r2SCAN predicts that Cu2InS2Se [No. 9] has a density of electronic states at εF of 0.48 per eV per atom.
r2SCAN gives AgBa6In5 [No. 65] a resistivity–mean free path product along the worst axis of 28.5 ×10⁻¹⁶ Ω m².
r2SCAN+U gives Li6FeCl8 [I4/mmm] an elastic constant C11 of 59.9 GPa, an elastic constant C12 of 13.1 GPa, an elastic constant C13 of 19.8 GPa, an elastic constant C33 of 51.5 GPa, an elastic constant C44 of 22.8 GPa and an elastic constant C66 of 1.3 GPa.
HSE06 gives Br6K2Ra [No. 2] a theoretical direct gap Eg^dir of 3.05 eV, a theoretical band gap including spin-orbit coupling of 3.02 eV and a theoretical SOC-corrected minimum direct gap of 3.02 eV.
r2SCAN+rVV10 shifted to the HSE06 gap predicts that K4SnBr6 [R-3c] has a direct optical absorption onset E_onset at 1 μm⁻¹ of 4.11 eV, a theoretical blueshift of the absorption onset from the bandgap of 0.03 eV, a direct optical absorption onset E_onset at 10 μm⁻¹ of 4.16 eV, an α_direct at λ = 589 nm of 0.00 per μm and an ideal PCE at 0.5 μm absorber thickness (direct transitions only) of 0.0 %.
r2SCAN predicts that Nb14VPt [P4/mmm] has a total magnetic moment per atom of 0.00 μB per atom.
r2SCAN predicts that ZrTiSb2 [P21] has a R at λ = 450 nm of 44 %, a R at λ = 550 nm of 46 %, a R at λ = 633 nm of 49 % and a R at λ = 650 nm of 49 %.
r2SCAN gives AsCHfTa [No. 186] an electric field gradient Vzz at Hf of 3.49 ×10²¹ V/m², an asymmetry parameter of the electric field gradient at Hf of 0.00, a magnitude of CQ(Hf) of 284 MHz, a highest-frequency Hf NQR line of 60.9 MHz, an electric field gradient Vzz at Ta of -5.58 ×10²¹ V/m² and an asymmetry parameter of the electric field gradient at Ta of 0.00.
r2SCAN gives AgIr2Mg3 [No. 123] a theoretical band gap including spin-orbit coupling of 0.00 eV.
r2SCAN gives Rh6Pt [C2/m] a density of electronic states at εF of 1.31 per eV per atom.
HSE06 gives S4SnSr2 [No. 11] a theoretical band gap of 3.14 eV.
r2SCAN gives AgCaS4Sn2 [No. 10] a formation enthalpy of -0.83 eV atom⁻¹.
r2SCAN+rVV10 gives CsMnSe3Y [No. 63] an occupied Se 4p band center relative to the valence band maximum of -1.94 eV.
r2SCAN gives Mg10ZnIn6 [P-31m] a resistivity–mean free path product along the worst axis of 14.0 ×10⁻¹⁶ Ω m².
r2SCAN gives GaPt4Sc2Si [No. 38] an elastic constant C11 of 364 GPa, an elastic constant C12 of 137 GPa, an elastic constant C13 of 106 GPa, an elastic constant C22 of 211 GPa, an elastic constant C23 of 160 GPa and an elastic constant C33 of 228 GPa.
r2SCAN predicts that Sr2Au6ZnGe [C2/m] has a Bader partial charge averaged over Sr sites of 1.50 e, a Bader partial charge averaged over Au sites of -0.62 e, a Bader partial charge averaged over Zn sites of 0.45 e and a Bader partial charge averaged over Ge sites of 0.25 e.
r2SCAN gives Ir9Ta2Zr [No. 123] a zirconium 4d occupation number per atom of 3.1, an occupied Zr 4d band centre relative to EF of -3.37 eV, a tantalum 5d occupation number per atom of 3.9, an occupied Ta 5d band centre relative to EF of -3.75 eV, an iridium 5d occupation number per atom of 7.9 and an occupied Ir 5d band centre relative to EF of -3.39 eV.
r2SCAN predicts that K2SrTa2O7 [I4/mmm] has an elastic constant C11 of 309 GPa, an elastic constant C12 of 55.5 GPa, an elastic constant C13 of 46.7 GPa, an elastic constant C33 of 145 GPa, an elastic constant C44 of 32.5 GPa and an elastic constant C66 of 81.3 GPa.
r2SCAN gives Cu2Sc5 [No. 15] a scandium 3d occupation number per atom of 1.9, an occupied Sc 3d band centre relative to EF of -1.07 eV, a copper 3d occupation number per atom of 9.6 and an occupied Cu 3d band centre relative to EF of -3.47 eV.
r2SCAN gives ordered LaZn2Ga0.5Al1.5 [No. 115] a L* value of 81, a CIELAB a* of 1, a b* of 1 and a chroma C* of 1.
r2SCAN+rVV10 gives Bi4IrPt [No. 10] a L* value of 82, a CIELAB a* of -1, a b* of 0.00 and a chroma C* of 1.
r2SCAN predicts that HfRh4Zn3 [No. 123] has an interband imaginary permittivity ε″ at 3 eV of 15 and an interband imaginary permittivity ε″ at 5 eV of 8.0.
r2SCAN gives Zr6RhGa2 [P-62m] a density of electronic states at εF of 1.12 per eV per atom.
r2SCAN predicts that GaPd5Y [No. 123] has a formation enthalpy of -0.73 eV atom⁻¹.